HSE run on bixbyite In2O3 (Ia-3), lithium interstitial, in the q = +1 charge state finished: distance from Li to In (the 2nd to 5th nearest In) = 2.66 Å, stretching force constant between Li and In (the 2nd to 5th nearest In) = 2.7 eV/Å², distance from Li to O (the 5th to 6th nearest O) = 2.66 Å, stretching force constant between Li and O (the 5th to 6th nearest O) = -0.8 eV/Å²